First-principles data

Task: estimate the HSE06 result for N on Ge's site next to a vacancy of Ge in diamond-cubic Ge [Fd-3m] (at the measured lattice, charge -2, spin 1/2, about Cs symmetry, nucleus: Ge with 4 Ge at 2.45 to 2.47 Å, 4.28 Å from the atom with the most spin, mean of 2 alike) (remark: probably depends on the cell's size; sensitive to the k-mesh; the isotropic part lacks core polarization).
Answer: ⁷³Ge Fermi contact hyperfine interaction -5.52 MHz and uniaxial part (A∥ − A$_{iso}$)/2 of the Ge-73 hyperfine tensor -1.25 MHz